Within r2SCAN ΔSCF on r2SCAN+rVV10 geometries, an S atom (in CH3O3S; bonded to 3 O and C; accepting an H bond from O) of the adsorbed product of the step OH* + MeSO3H → O3SMe* + H2O on hydroxylated β-Ga2O3(010) (5.8 terminal OH/nm², 5.8 bridging OH/nm²) (areal coverage of 0.73 per square nanometer) (remark: its lab check passed, but had no case like this; the product may have lower forms) is found to have an E_B(S 2p3/2) (adsorbate-free surface E_vac = 0, calibrated to one experimental line) of 173.44 eV. Within r2SCAN on HSE06 geometries, a Ta atom occupying a Hf lattice site in polar orthorhombic HfO2 (Pca2_1) (charge 0, spin 1/2, about C1 symmetry, nucleus: Hf with 7 O at 2.04 to 2.25 Å, 3.52 Å from the atom with the most spin) (remark: the electron may be partly the host's own) is found to have a spin density integrated over the atom's Voronoi cell of 0.003 electrons. The reaction Ga-N-H* + AlCl3 → Ga-N-AlCl2* + HCl (next cycle's ligand exchange; following N-H* + GaMe3 → N-GaMe2* + CH4 and then N-GaMe2* + NH3 → N-GaMe(NH2)* + CH4 and then N-GaMe(NH2)* + NH3 → N-Ga(NH2)2* + CH4; the grafted Ga is bonded to one N and one NH2 of the surface) on β-Si3N4(0001) with 6.0 NH2 and 6.0 NH per nm² (1.50 nm² cell) was studied in r2SCAN+rVV10 (remark: other bonds change too), where its length of the new aluminum–nitrogen bond in the reaction product equals 1.87 angstrom. Within TASK on r2SCAN geometries, InGaZnO4 (R3m) with La on 6.25% of the Ga sites (7.7×10²⁰ cm⁻³) (crystal with Ga and Zn in separate layers, periodic array of neutral dopants, at the undoped r2SCAN lattice, no spin-orbit coupling) (remark: the same calculation in HSE06 missed its lab check) is found to have a calculated dopant-induced band-gap change ΔE_g between host-derived band edges of 0.074 eV. Within ωB97X-D3(BJ), the abstraction Nb(CH3)3Cl2(g) + SiCl3(g) → Nb(CH3)3Cl(g) + SiCl4(g) is found to have a ΔS of reaction at 1 bar and 298 K of 9.9 J/(mol K) and a zero-point vibrational energy contribution to the heat of reaction of -6.3 kJ/mol. a 5-atom Mn cluster on bare GaAs(110) (lowest form found, unreacted with the surface) was studied in r2SCAN+rVV10 (remark: this method missed its lab check; a larger cell may hold a lower, longer shape; the flat form isn't level), where its average adatom–adatom binding energy per atom of the cluster, isolated-adatom reference (positive = attractive) equals 0.22 eV and its cluster binding energy per atom with respect to atoms in vacuum (> 0 if bound) equals 2.55 eV. An Al–vacancy defect pair (Al_Si–V_C) in 4H-SiC (h site of Si, k site of C, net magnetization 0 μB in the -1 charge state and 1 μB in the -2 charge state, -1 charge state in a metastable structure) was studied in HISS (remark: the spin is unsure; a lower electronic state was found; such barriers missed their lab check, and real ones can be far lower), where its classical thermal barrier for electron capture from the 1D configuration-coordinate model, starting charge state -1 equals 0.05 eV and its Marcus-theory energy barrier to electron capture, initial charge -1 equals 0.05 eV. In2O3 (Ia-3) with Ce on 6.25% of the In sites (1.9×10²¹ cm⁻³) (periodic array of neutral dopants, site beside 6 O, at the undoped r2SCAN lattice, site symmetry 2, no spin-orbit coupling) was studied in TASK on r2SCAN geometries (remark: not checked against measurements; another form is close in energy, and other methods may prefer it; dopant states pin the Fermi level, so the carrier count is an estimate), where its band velocity relative to the undoped band's (corrected for the array's band folding, conduction band, at the level that 0.5 electrons per dopant would reach) equals 0.94, its spectral weight kept by the unfolded band (conduction band, at the level that 0.5 electrons per dopant would reach) equals 85 %, its share of the band on Ce (conduction band, at the level that 0.5 electrons per dopant would reach) equals 7.2 % and its share of the band on the replaced atom before doping (conduction band, at the level that 0.5 electrons per dopant would reach) equals 3.5 %. Al(CH3)2 adsorbed on Al/Cu-terminated η2-CuAl(001) (axes b < c < a) was studied in optB88-vdW//rev-vdW-DF2 (remark: the same calculation in rev-vdW-DF2 missed its lab check), where its formation energy, ΔE_form, using solid Al, CH4 gas and H2 gas as references equals 0.32 eV. Within HSE06, a Hf–Y defect pair (Hf_La–Y_La) in hexagonal La2O3 (P-3m1) (charge 0, spin 1/2, about C1 symmetry, nucleus: La with 7 O at 2.37 to 3.14 Å, with the most spin) is found to have a spin density integrated over the atom's Voronoi cell of 0.137 electrons, a spin-up minus spin-down s occupation in the atom's PAW sphere of 0.002 electrons, a p-orbital spin population in the atom's PAW sphere of 0.005 electrons, an atomic d spin population ρ_d (PAW sphere) of 0.054 electrons and a f-orbital spin population in the atom's PAW sphere of 0.013 electrons. the aqueous equilibrium [Ce(H2O)9]⁴⁺ + NO3⁻ ⇌ [Ce(NO3)(H2O)8]³⁺ + H2O (ligand, in any protonation state: nitrate) was studied in ωB97M-V/C-PCM//B3LYP-D4 with no outer waters (remark: the same calculation in ωB97M-V/SMD missed its lab check), where its log stability constant (log₁₀ K) at 25 °C equals 8.7. Interstitial Ti diffusion in fluorite CaF2 (path: the lowest for long-range travel, charge +2) was studied in PBEsol (remark: the supercell may bias an open shell's anisotropy; not checked against measurements), where its strain derivative of the migration barrier for biaxial strain in the (001) plane (tensile positive), minimum over orientations equals -139 meV/%, its strain derivative of the migration barrier for biaxial strain in the (001) plane (tensile positive), maximum over orientations equals -55 meV/%, its minimum strain derivative of the migration barrier over orientations, uniaxial stress along [110] (tensile strain positive) equals -100 meV/% and its upper limit over orientations of the slope of hopping barrier versus tensile strain, uniaxial loading along [110] equals 57 meV/%. Within RPBE, B diffusion in bulk Ru (remark: the same calculation in r2SCAN missed its lab check) is found to have a Q = E_f + E_m (E_f = 0 if no defect must form) of 1.67 eV. Within ωB97M-V/SMD//B3LYP-D4 with no outer waters, [Fe(C2H8N2)2(H2O)2]2+ (solvent: water) (octahedral, quintet, ligand bound by 4 amine N; ligand, in any protonation state: ethylenediamine) is found to have a min. WBO(Fe–N_amine) of 0.18, a largest Fe–N(amine) Wiberg bond index of the ligand of 0.20, a lowest Fe–OH2 Wiberg bond index of 0.13 and a largest Fe–water Wiberg bond order of 0.14. Dissolved Ca in Al (Fm-3m) was studied in PBEsol on r2SCAN geometries (remark: the same calculation in r2SCAN missed its lab check on differences between solutes), where its activation energy for vacancy-mediated diffusion at equilibrium, referenced to the most stable site equals 1.08 eV. Sn-for-Ni substitution in amorphous Ni50Zr50 (site-averaged) was studied in r²SCAN (remark: this method missed its lab check; a learned potential made the glass; some hops differ from the host atom's; only 2 sites gave a value; sites were chosen for an easy hop of the host's atom), where its ΔQ relative to Ni self-diffusion (ΔE_m − E_b, vacancy mechanism, E_b > 0 for attraction) equals -0.50 eV. Within ωB97X-D3(BJ), the ligand redistribution ZrHCl3(g) + AlH3(g) → ZrH2Cl2(g) + AlH2Cl(g) is found to have a R_Zr–Cl (reacting bond in reactant 1) of 2.31 angstrom, a Zr-Cl Mayer BO (reacting bond, reactant 1) of 1.11, a q_Hirshfeld(Zr) in the first reactant of 0.64 e, a length of the reacting Al–H bond in the second reactant of 1.59 angstrom, a Mayer bond order of the second reactant's reacting aluminum–hydrogen bond of 0.95 and a Hirshfeld charge of the aluminum atom in the second reactant of 0.49 e. Within rev-vdW-DF2//r2SCAN+rVV10, the etch step (*Ge)3GeF + NH3(g) → (*Ge)3Ge(NH2) + HF(g) (NH3 replacing F) on (111) surface of germanium with one F atop every top-layer Ge atom (1.25 nm^2 surface supercell) (remark: r2SCAN+rVV10 missed its lab check on barriers; the saddle may be that of another motion) is found to have a barrier height above an intermediate of 0.62 eV, a transition state energy with respect to the separated reactants of -0.24 eV, an E_a,rev (from an intermediate) of 0.18 eV and an overall barrier including desorption (largest rise from any state to a later one) of 1.04 eV. Within binary-encounter-Bethe (BEB) theory on G0W0 levels//ωB97X-D3(BJ), gaseous (COF)2 (name: oxalyl fluoride) (remark: not checked against measurements) is found to have an electron kinetic energy at the ionisation cross-section peak (E_peak) of 110 eV. Within HSE06, vacant O site near the boundary between non-crystalline Al2O3 and non-crystalline SiO2 (0.5 Å from interface 1 in a-SiO2, coordinated by 1 Al and 1 Si) (remark: one site in one model; a metastable level; a lower state of another sort isn't counted; this method missed its lab check) is found to have an E_t − E_v (+2/+1), a-Al2O3 of 2.68 eV, an energy from the +2/+1 transition level up to the amorphous Al2O3 CBM of 2.75 eV, an E_t − E_v (+2/+1), a-SiO2 of 3.21 eV and an energy from the +2/+1 transition level up to the amorphous SiO2 CBM of 4.27 eV. Within RPBE on r2SCAN geometries, vacancy-mediated migration of Os in MoC (P-6m2) (Mo-site substitutional–vacancy pair, vacancy also on the Mo site) (remark: the same calculation in r2SCAN missed its lab check) is found to have an activation energy of diffusion at a fixed vacancy concentration of 3.01 eV. Within ωB97M-V/SMD//B3LYP-D4, the transition state in the aqueous oxidation of the Si-H bond of Si(OSiH3)3-H (a cluster model of silicon's native oxide) by Br2 (3 further explicit waters, etchant at 1 mol/L, one-step oxidation; at this point: Si-O forms, H-Br forms, Si-H breaks and Br-Br breaks) is found to have a Si-H WBO (bond to leaving group) of 0.74, an IAO charge on the central Si atom of 1.67 e, an IAO charge on the leaving H of -0.22 e and a Wiberg bond index (WBI) for the incipient Si–O bond of 0.23. Within collision theory for hard spheres 5 Å across, the gas-phase protolysis of the tin complex Sn(N(CH3)2)4 by HI to give Sn(N(CH3)2)3I + HN(CH3)2 (remark: not checked against measurements; no saddle was found, and the real rate may be far lower; one step's saddle wasn't found in DFT) is found to have a decadic logarithm of an upper limit on the reaction rate constant in cm³ per molecule per second at 100 °C in the high-pressure limit of -9.6, a decadic logarithm of an upper limit on the reaction rate constant in cm³ per molecule per second at 200 °C in the high-pressure limit of -9.6, a decadic logarithm of an upper limit on the reaction rate constant in cm³ per molecule per second at 300 °C in the high-pressure limit of -9.5 and a decadic logarithm of an upper limit on the reaction rate constant in cm³ per molecule per second at 400 °C in the high-pressure limit of -9.5. orthorhombic Pmc2₁ MgZnO2 with F at 1.3×10²¹ cm⁻³ on 3.12% of O sites (ordered alloy, periodic array of neutral dopants, site beside 2 Mg and 2 Zn, at the undoped r2SCAN lattice, site symmetry m, no spin-orbit coupling) was studied in TASK on r2SCAN geometries (remark: the same calculation in HSE06 missed its lab check; another form is close in energy, and other methods may prefer it), where its optical (conductivity) effective mass of electrons in the a direction (undoped host, RBA, same carrier density) equals 0.502 m₀, its optical effective mass along b of the undoped host in the rigid-band approximation at the same electron concentration equals 0.531 m₀ and its optical effective mass along the c axis (undoped host, rigid bands, same electron concentration) equals 0.513 m₀.